According to r2SCAN, Ti3RhAl2N (Fd-3m) has a N quadrupolar coupling constant C_Q (absolute value) of 0.218 MHz and a highest-frequency N NQR line of 0.164 MHz.
According to r²SCAN+rVV10, Rb2TcBr6 (No. 225) has a Tc quadrupolar coupling constant C_Q (absolute value) of 0.069 MHz, a highest-frequency Tc NQR line of 0.011 MHz, a main component V_zz of the EFG tensor at Br of 31.3 ×10²¹ V/m², a η_Q(Br) of 0.01, a Br quadrupolar coupling constant C_Q (absolute value) of 233 MHz and a highest-frequency Br NQR line of 117 MHz.
According to r²SCAN+rVV10, BaRhIrSb2 (No. 119) has a Sb quadrupolar coupling constant C_Q (absolute value) of 72.6 MHz and a highest-frequency Sb NQR line of 21.8 MHz.
According to r2SCAN, Zr3NiAu2Zn3 (No. 189) has a Ni quadrupolar coupling constant C_Q (absolute value) of 2.65 MHz, a highest-frequency Ni NQR line of 1.32 MHz, a main component V_zz of the EFG tensor at Zn of 1.20 ×10²¹ V/m², a η_Q(Zn) of 0.52, a Zn quadrupolar coupling constant C_Q (absolute value) of 3.55 MHz and a highest-frequency Zn NQR line of 1.02 MHz.
According to r²SCAN+U+rVV10, RbNaMnCl6 (No. 149) has a Na quadrupolar coupling constant C_Q (absolute value) of 1.30 MHz, a highest-frequency Na NQR line of 0.650 MHz, a main component V_zz of the EFG tensor at Mn of -0.104 ×10²¹ V/m², a η_Q(Mn) of 0.00, a Mn quadrupolar coupling constant C_Q (absolute value) of 0.828 MHz and a highest-frequency Mn NQR line of 0.248 MHz.
At the r2SCAN level, Ba3Sc2MoO9 (P-3m1) shows a Mo quadrupolar coupling constant C_Q (absolute value) of 0.554 MHz and a highest-frequency Mo NQR line of 0.166 MHz.
At the r2SCAN level, La(SO4)(OH) (No. 14) shows a H quadrupolar coupling constant C_Q (absolute value) of 0.282 MHz, a highest-frequency H NQR line of 0.213 MHz, a main component V_zz of the EFG tensor at S of 1.51 ×10²¹ V/m², a η_Q(S) of 0.52, a S quadrupolar coupling constant C_Q (absolute value) of 2.54 MHz and a highest-frequency S NQR line of 1.33 MHz.
At the r2SCAN level, V3Co3Ga2 (No. 224) shows a Ga quadrupolar coupling constant C_Q (absolute value) of 14.2 MHz and a highest-frequency Ga NQR line of 7.09 MHz.
At the r2SCAN level, Cs2Cr2O7 (C2/c) shows a Cr quadrupolar coupling constant C_Q (absolute value) of 10.9 MHz and a highest-frequency Cr NQR line of 5.57 MHz.
According to r2SCAN, MgPd14As (No. 38) has an As quadrupolar coupling constant C_Q (absolute value) of 39.4 MHz and a highest-frequency As NQR line of 20.4 MHz.
According to r²SCAN+rVV10, C20H18OS (No. 4) has a S quadrupolar coupling constant C_Q (absolute value) of 26.2 MHz and a highest-frequency S NQR line of 13.4 MHz.
At the r2SCAN level, SrCuAs2 (No. 139) shows a Cu quadrupolar coupling constant C_Q (absolute value) of 8.80 MHz and a highest-frequency Cu NQR line of 4.40 MHz.
According to r2SCAN, BaCoP (No. 64) has a Co quadrupolar coupling constant C_Q (absolute value) of 93.4 MHz, a highest-frequency Co NQR line of 19.5 MHz, a main component V_zz of the EFG tensor at P of 4.60 ×10²¹ V/m² and a η_Q(P) of 0.95.
According to r2SCAN, scheelite-type ErVO4 has an O quadrupolar coupling constant C_Q (absolute value) of 1.94 MHz and a highest-frequency O NQR line of 0.553 MHz.
According to r2SCAN, MgCu2Zn9 (P6/mmm) has a Cu quadrupolar coupling constant C_Q (absolute value) of 8.42 MHz and a highest-frequency Cu NQR line of 4.21 MHz.
At the r2SCAN level, CaRuSn2 (No. 63) shows a Ru quadrupolar coupling constant C_Q (absolute value) of 21.6 MHz, a highest-frequency Ru NQR line of 6.37 MHz, a main component V_zz of the EFG tensor at Sn of 16.6 ×10²¹ V/m² and a η_Q(Sn) of 0.17.
According to r2SCAN, NbVPd4 (No. 47) has a V quadrupolar coupling constant C_Q (absolute value) of 2.66 MHz and a highest-frequency V NQR line of 0.526 MHz.
According to r2SCAN, MgVCo2 (P4/mmm) has a V quadrupolar coupling constant C_Q (absolute value) of 2.44 MHz, a highest-frequency V NQR line of 0.522 MHz, a main component V_zz of the EFG tensor at Co of -2.77 ×10²¹ V/m², a η_Q(Co) of 0.00, a Co quadrupolar coupling constant C_Q (absolute value) of 28.2 MHz and a highest-frequency Co NQR line of 6.03 MHz.
According to r²SCAN+rVV10, CaLa3Bi2 (P-4m2) has a Bi quadrupolar coupling constant C_Q (absolute value) of 56.9 MHz and a highest-frequency Bi NQR line of 9.02 MHz.
At the r²SCAN+rVV10 level, LiGeSbF6 (No. 143) shows a Ge quadrupolar coupling constant C_Q (absolute value) of 81.3 MHz, a highest-frequency Ge NQR line of 13.6 MHz, a main component V_zz of the EFG tensor at Sb of -37.7 ×10²¹ V/m², a η_Q(Sb) of 0.00, a Sb quadrupolar coupling constant C_Q (absolute value) of 495 MHz and a highest-frequency Sb NQR line of 148 MHz.
According to r²SCAN+rVV10, CsBaAcBr6 (P-31c) has a Br quadrupolar coupling constant C_Q (absolute value) of 33.3 MHz and a highest-frequency Br NQR line of 18.5 MHz.
At the r²SCAN+rVV10 level, Rb2MgIBr3 (No. 71) shows a Mg quadrupolar coupling constant C_Q (absolute value) of 2.83 MHz, a highest-frequency Mg NQR line of 0.802 MHz, a main component V_zz of the EFG tensor at I of 22.7 ×10²¹ V/m², a η_Q(I) of 0.11, an I quadrupolar coupling constant C_Q (absolute value) of 378 MHz and a highest-frequency I NQR line of 113 MHz.
According to r2SCAN, Sc4ZnGeC2 (No. 187) has a Ge quadrupolar coupling constant C_Q (absolute value) of 123 MHz, a highest-frequency Ge NQR line of 20.5 MHz, a main component V_zz of the EFG tensor at C of 0.52 ×10²¹ V/m² and a η_Q(C) of 0.00.
At the r2SCAN level, Zr4NiCu (No. 65) shows a Cu quadrupolar coupling constant C_Q (absolute value) of 19.4 MHz and a highest-frequency Cu NQR line of 9.73 MHz.
At the r²SCAN+rVV10 level, Rb2KSbBr6 (No. 14) shows a K quadrupolar coupling constant C_Q (absolute value) of 0.868 MHz, a highest-frequency K NQR line of 0.438 MHz, a main component V_zz of the EFG tensor at Sb of 1.38 ×10²¹ V/m², a η_Q(Sb) of 0.31, a Sb quadrupolar coupling constant C_Q (absolute value) of 18.1 MHz and a highest-frequency Sb NQR line of 5.32 MHz.
At the r²SCAN+rVV10 level, Cr2S2IBr (No. 25) shows a Br quadrupolar coupling constant C_Q (absolute value) of 161 MHz and a highest-frequency Br NQR line of 80.9 MHz.
According to r2SCAN, Zr2Mo3Co (P63/mmc) has a Mo quadrupolar coupling constant C_Q (absolute value) of 2.85 MHz, a highest-frequency Mo NQR line of 0.808 MHz, a main component V_zz of the EFG tensor at Co of -4.43 ×10²¹ V/m², a η_Q(Co) of 0.02, a Co quadrupolar coupling constant C_Q (absolute value) of 45.0 MHz and a highest-frequency Co NQR line of 9.65 MHz.
At the r2SCAN level, Sr2MgPd3Ge4 (No. 115) shows a Mg quadrupolar coupling constant C_Q (absolute value) of 0.579 MHz and a highest-frequency Mg NQR line of 0.174 MHz.
At the r²SCAN+U+rVV10 level, VBrCl (No. 156) shows a Br quadrupolar coupling constant C_Q (absolute value) of 5.91 MHz, a highest-frequency Br NQR line of 3.38 MHz, a main component V_zz of the EFG tensor at Cl of -3.22 ×10²¹ V/m², a η_Q(Cl) of 0.14, a Cl quadrupolar coupling constant C_Q (absolute value) of 6.36 MHz and a highest-frequency Cl NQR line of 3.19 MHz.
At the r²SCAN+U level, BaMgMoF7 (No. 14) shows a Mg quadrupolar coupling constant C_Q (absolute value) of 5.31 MHz, a highest-frequency Mg NQR line of 1.56 MHz, a main component V_zz of the EFG tensor at Mo of -1.90 ×10²¹ V/m², a η_Q(Mo) of 0.92, a Mo quadrupolar coupling constant C_Q (absolute value) of 1.01 MHz and a highest-frequency Mo NQR line of 0.270 MHz.
At the r2SCAN level, Ba4PdIn (No. 15) shows an In quadrupolar coupling constant C_Q (absolute value) of 193 MHz and a highest-frequency In NQR line of 31.9 MHz.
At the r2SCAN level, La2ZnRhO6 (No. 148) shows a Zn quadrupolar coupling constant C_Q (absolute value) of 4.31 MHz, a highest-frequency Zn NQR line of 1.27 MHz, a main component V_zz of the EFG tensor at Rh of -15.6 ×10²¹ V/m², a η_Q(Rh) of 0.46, a main component V_zz of the EFG tensor at O of 9.06 ×10²¹ V/m² and a η_Q(O) of 0.19.